Σ3 (111) symmetric tilt grain boundary about the [1-10] axis in CsCl-type NiAl, with W substituting for Ni, number of solute atoms per unit GB area = 1.76 nm⁻²
functional: RPBE
remark: not checked against measurements
segregation energy at the most favorable site relative to the corresponding bulk NiAl site, negative if segregating: -0.33 eV

Si–O bond-breaking reaction of the SiO2 model cluster Si(OSiH3)(OH)2-OH with HF and HCl in water, explicit solvation by 3 extra waters, 1 molar etchant in preassociated form, associative channel
functional: ωB97M-V/C-PCM//B3LYP-D4
remark: this method missed its lab check
relative Gibbs energy of the pre-reactive complex (25 °C, separated reactants as zero): 13.9 kJ mol⁻¹
Gibbs energy change at 25 °C on going from the separated reactants to transition state 1 (Si-F formation accompanied by 3 H transfers): 63.2 kJ mol⁻¹
ΔG of the first intermediate (adduct) vs. separated reactants at 25 °C: 19.5 kJ mol⁻¹
relative free energy at 25 °C of the adduct formed as the second intermediate, with the sum of the isolated reactants set to zero: 17.4 kJ mol⁻¹
Gibbs energy of the Si–O cleavage transition state (TS2) at 25 °C measured from the reactants at infinite separation: 20.8 kJ mol⁻¹
ΔG(separated reactants → product complex) at 25 °C: -13.5 kJ mol⁻¹

α-cristobalite SiO2(101) with 4.9 single silanols per nm², reaction O-H* + BF3 → O-BF2* + HF (first ligand exchange), 1.63 nm² cell
functional: HSE06-D3(BJ)//r²SCAN+rVV10
energy of the slab's lowest unoccupied state relative to the vacuum level after reaction and removal of any gas-phase product: -1.49 eV

monoclinic ZrO2 [P21/c], Pd on Zr's site, net spin 2 μB at charge +2 and 1 μB at charge +1, in a metastable form at charge +1
functional: r²SCAN
remark: the same atoms are lower as another defect; one charge would lose its carrier to a band; the host itself traps this carrier about as well; this method missed its lab check
(+2/+1) thermodynamic transition level above the valence band edge: -0.18 eV
(+2/+1) thermodynamic transition level below the conduction band edge: 4.33 eV

reaction Zr(MeCp)(CH3)* → Zr(CH3)* + (MeCp)* on Al-terminated D023-ZrAl3(110)
functional: harmonic transition-state theory on RPBE//rev-vdW-DF2
log₁₀ of the forward rate constant k_f (s⁻¹) at 200 °C: -9.1
log₁₀ of the forward rate constant k_f (s⁻¹) at 300 °C: -4.9
log₁₀ of the forward rate constant k_f (s⁻¹) at 400 °C: -2.0
300 °C reverse rate constant per site at unit coverages, log10(k/s⁻¹): 2.7

a-In–Ga–Zn–O with cation ratio In:Ga:Zn = 2:1:3, In atom (bonded to 6 O; 3.24 Å from the defect) at interstitial H (charge +1; as a hydroxyl; nearest metals Zn at 2.5 Å, Zn at 2.5 Å, Zn at 2.6 Å, In at 2.7 Å and In at 3.2 Å)
functional: HSE06 on r²SCAN geometries
remark: such values missed their lab check, which had only other elements; a learned potential made the glass; includes a lasting rearrangement of the glass
C_Q (e²qQ/h) of ¹¹⁵In: 205 MHz

clean GaN(10-10), ordered monolayer of the alcohol C4H10O (R-OH → RO* + H*, R = butyl, H* on a surface anion), packing density 4.06 molecules/nm², 2 per supercell
functional: r²SCAN+rVV10 on rev-vdW-DF2 geometries
remark: not checked against measurements
monolayer formation energy per molecule from the uncoated substrate and the vapor (negative values favorable): -2.90 eV

amorphous gallium zinc oxide with an atomic Ga:Zn ratio of 1:2, Ga atom (neighbours O at 1.80, 1.84, 1.88 and 1.90 Å; nearest metal Zn at 3.11 Å), melt-quench model no. 5, without defects
functional: r²SCAN ΔSCF
remark: not checked against measurements; a learned potential made the glass
gallium 2p core-level binding energy minus its mean value in the film without defects: -0.21 eV

gaseous CoH2, name: cobalt dihydride
functional: binary-encounter-Bethe (BEB) theory on G0W0 levels//ωB97X-D3(BJ)
remark: not checked against measurements
Maxwell-averaged electron ionisation rate coefficient ⟨σv⟩ at T_e = 2 eV: 1.8e-16 m³/s
Maxwell-averaged electron ionisation rate coefficient ⟨σv⟩ at T_e = 3 eV: 1.4e-15 m³/s
Maxwell-averaged electron ionisation rate coefficient ⟨σv⟩ at T_e = 5 eV: 8.4e-15 m³/s
Maxwell-averaged electron ionisation rate coefficient ⟨σv⟩ at T_e = 10 eV: 3.9e-14 m³/s

HfO2 [Pca21], C on O's site next to Y on Hf's site, charge 0, spin 1/2, on the O site with 4 Hf at a mean 2.18 Å, about C1 symmetry, nucleus: O with 1 C at 1.44 Å and 4 Hf at 2.16 to 2.74 Å, 1.44 Å from the atom with the most spin
functional: HSE06
remark: the electron may be partly the host's own
¹⁷O A-tensor eigenvalue of smallest magnitude: 5.46 MHz
¹⁷O A-tensor eigenvalue of intermediate magnitude: 7.60 MHz
oxygen-17 hyperfine interaction tensor eigenvalue farthest from zero: -47.3 MHz
core correction A_1c to the ¹⁷O Fermi-contact hyperfine coupling: 13.7 MHz

aqueous Si-O scission with F⁻ as the etching species (Si(OSiH3)F2-OSiH3 cluster for SiO2), plus 2 explicit H2O, etchant conc. 1 M, proceeding associatively
functional: LC-ωPBE-D3(BJ)/SMD//B3LYP-D4
remark: this method missed its lab check
ΔG‡(25 °C, largest rise from reactants or any earlier minimum): 59.7 kJ mol⁻¹
base-10 logarithm of the per-bond Eyring rate in s⁻¹ at 25 °C and an etchant concentration of 1 mol L⁻¹: 2.3

SiHCl3* → SiHCl2* + Cl* step on a NiSi(111) slab with Ni/Si termination and 1.9 Me-amd per nm² already adsorbed, 1.54 nm² cell, Me-amd: N,N'-dimethylacetamidinate
functional: rev-vdW-DF2
remark: this method missed its lab check on clean surfaces' barriers; the layer rearranges into a higher form than its reference, and a lower one may exist; the search may have missed a lower arrangement of the layer; the path may rise further; only an estimate, as no saddle converged
activation energy (E_a) relative to the adsorbed reactant state: 0.74 eV
E_a of the reverse step, with the products adsorbed apart as the reference: 1.91 eV
E_a,app (from the gas-phase reactant): 0.13 eV